NbTa3 (P2/m, no. 10); PET-OMAD-S (machine-learned potential); heat of formation: 0.00 eV atom⁻¹
Ga2PAs (P3m1, no. 156), -1% (10-10) biaxial strain; GFN1-xTB (tight binding) (remark: without LO-TO splitting); highest Γ-point phonon frequency: 311 1/cm
hexagonal vanadium diboride, +1.6% [1-100] uniaxial strain; GGA-PBEsol (remark: without LO-TO splitting); highest Γ-point phonon frequency: 934 1/cm
Pb2SSe (R-3m, no. 166), under biaxial strain of +3% in the (11-20) plane, other dimensions fixed; PET-OMAD-S (machine-learned potential); lowest optical phonon frequency at Γ (imaginary shown as negative): -39.50 1/cm
FeCo2Te4 (C2/m, no. 12), P = 10 GPa; WC; net spin moment: 0.09 μB/atom
Ba4ScSbTa2O12 (P4/mmm, no. 123), -2% [110] uniaxial strain; GGA-PBEsol; a: 5.792 Å; unit-cell parameter c: 8.415 Å; density: 7.473 g/cc; mean nearest-neighbour distance: 2.167 Å; shortest Sc–neighbor distance in the first coordination shell: 1.970 Å; maximum distance from Sc to its first-shell neighbors: 2.241 Å
PbCd2S3 (Cc, no. 9); RPBE; conduction-band effective mass: 0.76 m_0
SnGeO4 (Pmn2_1, no. 31), under uniaxial strain of +4.5% in the [100] direction, other dimensions fixed; GLLB-SC; calculated Eg (direct): 2.183 eV
InGaSb2 (P3m1, no. 156), +1% (0001) biaxial strain; HSE (remark: doubtful: the step to a band edge, which was taken from another method's bands, may not hold here); calculated band gap: 0.00 eV; vs experimental value: unstrained Ga0.5In0.5Sb (alloy, F-43m): band gap 0.43 eV
TiSnSe4 (P-3m1, no. 164); r²SCAN+rVV10; volume per atom: 24.4 A^3/atom
CuGeSb2S5 (P3m1, no. 156); PET-OMat-S (machine-learned potential) (remark: doubtful: it includes the strain energy of another functional's geometry); heat of formation: -0.17 eV atom⁻¹
Cs2SnBr3I3 (R3m, no. 160), -1% (11-20) biaxial strain; GGA-PBEsol; orientationally averaged effective hole mass (harmonic average): 0.622 m_0; E(ε) − E(0): 0.603 meV atom⁻¹; average of the two in-plane principal stresses (tension taken as positive): -0.225 GPa
TiHfNb3Ru5 (Pm, no. 6); r²SCAN; volume per atom: 15.7 A^3/atom
InAl2PAs2 (I-4m2, no. 119), P = 2 GPa; r²SCAN; conduction-band effective mass: 0.33 m_0
PtCu (P3m1, no. 156), +0.75% (0001) biaxial strain; r²SCAN; strain along the (0001) plane normal: -0.675 %
Nb2CuAl (Pmmm, no. 47), +1% (001) biaxial strain; r²SCAN; maximum distance from Cu to its first-shell neighbors: 2.863 Å; strain along the (001) plane normal: -0.895 %
ScPb2NbO6 (P4/mmm, no. 123); GGA-PBEsol (remark: doubtful); conduction-band effective mass: 0.43 m_0
Fe2Pt3Ni3 (P-4m2), -3% biaxial strain in the (001) plane; GGA-PBEsol; electronic density of states near the Fermi level (within about 0.2 eV): 0.909 states/eV per atom; spin polarization around the Fermi energy: -51.88 %; maximum spin magnetic moment on a single atom: 2.969 μ_B; E(ε) − E(0): 25.31 meV atom⁻¹; average of the two in-plane principal stresses (tension taken as positive): -11.05 GPa
α-zirconium; r²SCAN (remark: without LO-TO splitting); highest Γ-point phonon frequency: 144 1/cm
In7P5As2 (Imm2, no. 44), Imm2 atomic arrangement with 43% mixed pairs; GGA-PBEsol; relative energy taking the Imm2 atomic ordering with 29% unlike-species pairs as zero: 0.220 meV atom⁻¹
B2 WMo, -4.5% [111] uniaxial strain; GGA-PBEsol (remark: without LO-TO splitting); highest Γ-point phonon frequency: 226 1/cm
MnFe2Pt4Co5 (Pmmm, no. 47); GGA-PBEsol; volume per atom: 12.4 A^3/atom
LaSc2SbO6 (R32, no. 155); HSE; calculated band gap: 1.95 eV
BFN (P4/mmm, no. 123), magnetic moments reversed on every other (001) plane; GGA-PBE; net spin moment: 0.00 μB/atom
SnCd2Se3 (I4/mmm, no. 139); PW91; electronic density of states near the Fermi level (within about 0.2 eV): 0.168 states/eV per atom
rock-salt ZrC (Fm-3m); GGA-PBE (remark: without LO-TO splitting); highest Γ-point phonon frequency: 419 1/cm; vs experimental value: zone-centre TO phonon 13 THz (zone-centre optical mode, TO and LO not distinguished)
WTiS2Te2 (P-6m2, no. 187); optB88-vdW (remark: without LO-TO splitting); highest Γ-point phonon frequency: 387 1/cm
hafnium titanate (P4/mmm, no. 123), cell parameters taken from HfZrO4; DFT-LDA (remark: without LO-TO splitting); highest Γ-point phonon frequency: 643 1/cm
BiSmCuO4 (I4mm), +1.6% uniaxial strain along [100]; PET-OMat-S (machine-learned potential); E(ε) − E(0): 1.484 meV atom⁻¹; uniaxial stress (tension positive): 2.190 GPa
Zn3InAlO6 (R3m); GGA-PBEsol; heat of formation: -1.86 eV atom⁻¹
ThPdSn (F-43m, no. 216); HSE; calculated band gap: 0.55 eV
TaSiCSn (Pmm2); DFT-LDA; electronic density of states near the Fermi level (within about 0.2 eV): 0.592 states/eV per atom